1. monoclinic Ba$_{2}$BiTaO$_{6}$, mobile electrons: r2SCAN + SOC thermopower at 900 K for a doping level of 1e+18 cm⁻³ -661 μV K⁻¹, thermopower at 900 K for a doping level of 1e+19 cm⁻³ -464 μV K⁻¹, thermopower at 900 K for a doping level of 1e+20 cm⁻³ -279 μV K⁻¹, thermopower at 900 K for a doping level of 1e+21 cm⁻³ -127 μV K⁻¹
2. beta-sodium metagallate, p-type transport: r2SCAN + SOC thermopower at 300 K for a doping level of 1e+18 cm⁻³ 694 μV K⁻¹, thermopower at 300 K for a doping level of 1e+19 cm⁻³ 496 μV K⁻¹, thermopower at 300 K for a doping level of 1e+20 cm⁻³ 306 μV K⁻¹, thermopower at 300 K for a doping level of 1e+21 cm⁻³ 156 μV K⁻¹
3. MgGe(SO$_{4}$)$_{3}$ (space group R3c): r²SCAN (remark: signs depend on the cell's orientation) piezoelectric charge constant (d$_{15}$) -4.2 pC/N, piezoelectric charge constant (d$_{22}$) 1.9 pC/N, piezoelectric charge constant (d$_{31}$) -0.5 pC/N, piezoelectric charge constant (d$_{33}$) 0.7 pC/N
4. PbCdOCl$_{2}$ (space group P2$_{1}$/c), T = 300 K: r²SCAN phonon frequency below which 50% of the heat is carried 27 1/cm, phonon frequency below which 90% of the heat is carried 197 1/cm
5. AgAlTeSe (space group Cc), mobile electrons: r2SCAN + SOC thermopower at 600 K for a doping level of 1e+18 cm⁻³ -344 μV K⁻¹, thermopower at 600 K for a doping level of 1e+19 cm⁻³ -162 μV K⁻¹, thermopower at 600 K for a doping level of 1e+20 cm⁻³ -51 μV K⁻¹
6. wurtzite BeO (space group P63mc): r²SCAN root mean square displacement (RMSD) of beryllium atoms along a single axis at 0 K 5.6 pm, root mean square displacement (RMSD) of beryllium atoms along a single axis at 300 K 6.3 pm, root mean square displacement (RMSD) of oxygen atoms along a single axis at 0 K 4.6 pm, root mean square displacement (RMSD) of oxygen atoms along a single axis at 300 K 5.5 pm
7. BiScV2O8 (space group P-3m1), holes: HSE06 + SOC (S²σ/τ)_max at T = 300 K 18 ×10¹⁰ W/(m K² s), (S²σ/τ)_max at T = 600 K 35 ×10¹⁰ W/(m K² s), (S²σ/τ)_max at T = 900 K 47 ×10¹⁰ W/(m K² s)
8. Sr2CdAs2 (space group Cmc21), holes: HSE06 + SOC thermopower at 300 K for a doping level of 1e+18 cm⁻³ 410 μV K⁻¹, thermopower at 300 K for a doping level of 1e+19 cm⁻³ 224 μV K⁻¹, thermopower at 300 K for a doping level of 1e+20 cm⁻³ 98 μV K⁻¹, thermopower at 300 K for a doping level of 1e+21 cm⁻³ 36 μV K⁻¹
9. AsPO$_{5}$ (space group C2/c): r²SCAN strongest IR peak position 1045 1/cm, IR intensity of the most intense mode 1474 km/mol, IR intensity summed over all modes 6282 km/mol, max. polar LO freq. 1203 1/cm
10. K$_{3}$Ta$_{3}$O$_{6}$(BO$_{3}$)$_{2}$ (space group P$\bar{6}$2m): r²SCAN centre wavenumber of the strongest Raman band 52 1/cm, Raman peak area percent (strongest line) 39, scattering efficiency of the most intense Raman band 180 ×10⁻⁹ per cm per sr, Raman efficiency (total) 480 ×10⁻⁹ per cm per sr, isotropic average of the electronic dielectric tensor 3.87
11. Gd$_{2}$WO$_{6}$ (space group P2$_{1}$2$_{1}$2$_{1}$): r²SCAN rms displacement of Gd along the a axis at 298 K 0.071 Å, root-mean-square displacement of gadolinium atoms along b at 298 K 0.070 Å, rms displacement of Gd along c at 298 K 0.070 Å, rms displacement of W along the a axis at 298 K 0.061 Å, root-mean-square displacement of tungsten atoms along b at 298 K 0.062 Å, rms displacement of W along c at 298 K 0.062 Å
12. magnesium tetraphosphide (space group P2$_{1}$/c): r2SCAN + SOC (remark: The undoped crystal's own electrons and holes change the coefficient by 10 μV/K or more up to 10¹⁹ per cm³ at 900 K, and the second set's often at heavier doping and lower temperature too. Those values hang on the gap, and on giving electrons and holes the same relaxation time. r2SCAN usually makes a gap too narrow. HSE06 gives these bands a gap of 1.20 eV) intrinsic carrier concentration at 600 K 3.4e+16 cm^-3, intrinsic carrier concentration at 900 K 9.4e+17 cm^-3